First-principles data

Crystal, Symmetry, Functional, Average electron effective mass [m_0]
caesium dihydrogen arsenate (CsH₂AsO₄), Fdd2, MGGAC, 0.53